{"compound": "polar orthorhombic (Pca21) ZrO2 with Gd on 6.25% of the cation sites and compensating vacancies on 1.56% of the O sites", "system": "(001) film, in-plane biaxial strain 0%, a single quasi-random Zr30Gd2O63 configuration", "method": "r²SCAN+rVV10", "remark": "not checked against measurements; 4f levels left out", "calculated Eg (counting any defect levels) [eV]": 4.0}
{"compound": "tetragonal P42/nmc ZrO2 with Y substituting 3.12% of the cation sites and F substituting 1.56% of the anion sites", "system": "stress-free, Zr31YO63F SQS supercell, one configuration", "method": "DFT-LDA", "remark": "not checked against measurements", "calculated Eg (counting any defect levels) [eV]": 4.0}
{"compound": "antipolar orthorhombic (Pbca) HfO2 with Pb on 6.25% of the cation sites and compensating vacancies on 3.12% of the O sites", "system": "stress-free, one quasi-random Hf30Pb2O62 cell", "method": "DFT-LDA", "remark": "not checked against measurements", "calculated Eg (counting any defect levels) [eV]": 3.0}
{"compound": "polar orthorhombic (Pca21) HfO2 with Lu on 3.12% of the cation sites and Nb on 3.12% of the cation sites", "system": "stress-free, one quasi-random Hf30LuNbO64 cell, uniform polarization reversal with the polar and spacer layers swapping roles", "method": "HSE06 on r²SCAN+rVV10 geometries", "remark": "another path to the same state is lower", "calculated Eg (at the transition state) [eV]": 5.1}
{"compound": "SrTiO3 in its perovskite form", "system": "Cc-phase film, (110) orientation, epitaxially clamped to SrRuO3", "method": "DD-PBE0 on r²SCAN+rVV10 geometries", "remark": "not checked against measurements; its symmetry isn't settled", "calculated Eg [eV]": 3.5}
{"compound": "4-layer stack of H-MoTe2 in AbA CaC AbA BcB stacking", "system": "stacking order: bottom → top, anions: uppercase", "method": "HSE06 on r²SCAN+rVV10 geometries", "remark": "not checked against measurements", "calculated Eg [eV]": 1.4}
{"compound": "CaTiO3 in its perovskite form", "system": "(001) film at +2% biaxial strain, space group Pmn21", "method": "DD-PBE0 on r²SCAN+rVV10 geometries", "remark": "not checked against measurements", "calculated Eg [eV]": 4.2}
{"compound": "non-polar orthorhombic (Pbcn) Hf0.5Zr0.5O2 with S on 3.12% of the anion sites", "system": "stress-free, Hf16Zr16O62S2 SQS supercell, one configuration", "method": "HSE06 on r²SCAN+rVV10 geometries", "remark": "not checked against measurements", "calculated Eg (counting any defect levels) [eV]": 4.5}
{"compound": "orthorhombic Pca2_1 HfO2 with La and Ce on 6.25% and 3.12% of the cation sites and compensating V_O on 1.56% of the O sites", "system": "no applied stress, Hf29La2CeO63 quasirandom supercell (one configuration), homogeneous reversal via polar-spacer layer interchange", "method": "HSE06 on r²SCAN+rVV10 geometries", "remark": "another path to the same state is lower", "calculated Eg (at the transition state) [eV]": 4.0}
{"compound": "polar orthorhombic (Pca21) Hf0.5Zr0.5O2 with Ca on 6.25% of the cation sites and compensating vacancies on 3.12% of the O sites", "system": "fully relaxed, one Hf15Zr15Ca2O62 SQS, uniform switching through the tetragonal P4_2/nmc structure", "method": "HSE06 on r²SCAN+rVV10 geometries", "remark": "the tetragonal structure is distorted", "calculated Eg (at the transition state) [eV]": 5.3}
{"compound": "wurtzite-type AlN with calcium substituted on 16.7% and vanadium on 8.33% of the cation sites", "system": "stress-free, single Al36Ca8V4N48 special quasirandom structure, collective polarization reversal through the hexagonal-BN-like intermediate", "method": "HSE06 on r²SCAN+rVV10 geometries", "calculated Eg (at the transition state) [eV]": 0.9}
{"compound": "wurtzite-type AlN with magnesium substituted on 8.33% and silicon on 8.33% of the cation sites", "system": "(0001) film, in-plane biaxial strain -1%, a single quasi-random Al40Mg4Si4N48 configuration", "method": "HSE06 on r²SCAN+rVV10 geometries", "remark": "this method missed its lab check", "calculated Eg (counting any defect levels) [eV]": 5.1}
{"compound": "anatase TiO2", "system": "(101) film at -3% biaxial strain, space group C2/m", "method": "DD-PBE0 on r²SCAN+rVV10 geometries", "remark": "not checked against measurements", "calculated Eg [eV]": 3.6}
{"compound": "Zr-doped SrTiO3 perovskite (3 Zr replacing Ti per 8 f.u.)", "system": "space group P1, single quasi-random configuration, relaxed stress-free cell", "method": "HSE06 on r²SCAN+rVV10 geometries", "remark": "not checked against measurements", "calculated Eg [eV]": 4.0}
{"compound": "rutile TiO2 supercell (8 formula units) with 1 Al and 1 Ta substituting for Ti atoms", "system": "(101) epilayer commensurately strained on IrO2, most stable atomic arrangement identified, sp. gr. P1", "method": "r²SCAN+rVV10", "remark": "not checked against measurements; for one orientation of the dopants", "calculated Eg [eV]": 2.4}
{"compound": "Sc-substituted AlN in the layered hexagonal phase, kept flat, with Sc at 25% cation-site occupancy", "system": "stress-free, Al36Sc12N48 SQS supercell, one configuration", "method": "r²SCAN+rVV10", "remark": "the same calculation in HSE06 missed its lab check", "calculated Eg (counting any defect levels) [eV]": 2.2}
{"compound": "Pca2₁ ZrO2 with an uncompensated oxygen-vacancy concentration of 4.69% of the O sublattice", "system": "unstrained Zr32O61 supercell", "method": "HSE06 hybrid DFT", "remark": "not checked against measurements", "calculated Eg (counting any defect levels) [eV]": 2.1}
{"compound": "antipolar HfO2 (orthorhombic, Pbca, No. 61) with cation-site occupancies of 3.12% La and 3.12% Al and a compensating O-site vacancy fraction of 1.56%", "system": "stress-free, Hf30LaAlO63 SQS supercell, one configuration", "method": "HSE06 on r²SCAN+rVV10 geometries", "remark": "not checked against measurements", "calculated Eg (counting any defect levels) [eV]": 5.4}
{"compound": "bilayer of MoSSe (Se-Mo-S from the bottom) on MoSSe (S-Mo-Se from the bottom) in AbA CbC stacking", "system": "stacking order: bottom → top, anions: uppercase", "method": "HSE06 on r²SCAN+rVV10 geometries", "remark": "not checked against measurements", "calculated Eg [eV]": 1.9}
{"compound": "Lu/Ta co-doped tetragonal ZrO2 (P42/nmc) with 12.5% Lu and 12.5% Ta on the cation sites", "system": "stress-free, Zr24Lu4Ta4O64 SQS supercell, one configuration", "method": "HSE06 on r²SCAN+rVV10 geometries", "remark": "not checked against measurements", "calculated Eg (counting any defect levels) [eV]": 5.3}
{"compound": "180° (10-10) wall in R3c-structured LiTaO3", "system": "X wall, -2% biaxial strain perpendicular to the polar axis", "method": "HSE06 on r²SCAN+rVV10 geometries", "remark": "not checked against measurements", "calculated Eg (of a single domain, on the supercell's k-mesh) [eV]": 5.5, "calculated Eg (with the walls, on the supercell's k-mesh) [eV]": 5.1, "VBM position relative to the single-domain VBM [eV]": 0.06, "conduction-band edge shift relative to a single domain [eV]": -0.37}
{"compound": "wurtzite-type GaN with beryllium substituted on 8.33% and germanium on 8.33% of the cation sites", "system": "stress-free, Ga40Be4Ge4N48 SQS supercell, one configuration", "method": "HSE06 hybrid DFT", "remark": "this method missed its lab check", "calculated Eg (counting any defect levels) [eV]": 3.0}
{"compound": "Gd:Hf0.5Zr0.5O2 in the antipolar Pbca phase, 6.25 cation% Gd, with compensating V_O on 1.56% of O sites", "system": "Hf15Zr15Gd2O63 SQS supercell, one configuration, matched to the polar phase's (001) plane at 0% biaxial strain, own lowest-energy orientation", "method": "r²SCAN+rVV10", "remark": "not checked against measurements; 4f levels left out", "calculated Eg (counting any defect levels) [eV]": 3.9}
{"compound": "α-PbO2 form of TiO2 co-doped on the O sublattice with 1 N and 1 F per 16 formula units", "system": "most favorable arrangement found, P1 symmetry, no external stress", "method": "HSE06 on r²SCAN+rVV10 geometries", "remark": "not checked against measurements; the α-PbO2-type cell's phonons weren't tested", "calculated Eg [eV]": 3.7}
{"compound": "wurtzite AlN:Zn (12.5% of cation sites) with compensating N vacancies (4.17% of N sites)", "system": "stress-free, Al42Zn6N46 SQS supercell, one configuration", "method": "DFT (PBEsol)", "remark": "the same calculation in HSE06 missed its lab check", "calculated Eg (counting any defect levels) [eV]": 1.1}
{"compound": "polar orthorhombic (Pca21) ZrO2 with Mn on 6.25% of the cation sites and compensating vacancies on 3.12% of the O sites", "system": "fully relaxed, one Zr30Mn2O62 SQS, uniform switching through the tetragonal P4_2/nmc structure", "method": "HSE06 on r²SCAN+rVV10 geometries", "calculated Eg (at the transition state) [eV]": 3.7}
{"compound": "Hf-doped SrTiO3 perovskite (1 Hf replacing Ti per 4 f.u.)", "system": "pseudomorphic (001) layer, equibiaxial strain -2%, crystal symmetry P4", "method": "r²SCAN+rVV10", "remark": "not checked against measurements; for one orientation of the dopants", "calculated Eg [eV]": 2.5}
{"compound": "monoclinic P21/c Hf0.5Zr0.5O2 with 12.5% cation-site Ga doping and 3.12% of O sites vacant for charge compensation", "system": "Hf14Zr14Ga4O62 SQS supercell, one configuration, matched to the polar phase's (001) plane at 0% biaxial strain, own lowest-energy orientation", "method": "HSE06 on r²SCAN+rVV10 geometries", "remark": "not checked against measurements", "calculated Eg (counting any defect levels) [eV]": 5.3}
{"compound": "a 4-layer stack of MoS2 in AbA BcB CbC AcA stacking", "system": "sites lettered from the bottom, anions in capitals", "method": "rev-vdW-DF2 with spin-orbit coupling", "remark": "not checked against measurements", "calculated Eg [eV]": 1.0}
{"compound": "a (110) superlattice of rutile TiO2 and ZrO2", "system": "1 and 1 cation planes in turn, stress-free, space group Pc", "method": "DFT-LDA", "remark": "not checked against measurements", "calculated Eg [eV]": 2.3}
{"compound": "P42/nmc-phase HfO2 whose cation sites are 3.12% Ba and whose O sites are 1.56% vacant, the vacancies compensating the dopant", "system": "Hf31BaO63 SQS supercell, one configuration, matched to the polar phase's (111) plane at -1% biaxial strain, own lowest-energy orientation", "method": "HSE06 on r²SCAN+rVV10 geometries", "remark": "not checked against measurements; the tetragonal cell is distorted, and is tetragonal only on average", "calculated Eg (counting any defect levels) [eV]": 6.0}
{"compound": "zinc blende GaN with B on 6.25% of the cation sites", "system": "stress-free, one quasi-random Ga45B3N48 cell", "method": "HSE06 on r²SCAN+rVV10 geometries", "remark": "this method missed its lab check", "calculated Eg (counting any defect levels) [eV]": 3.2}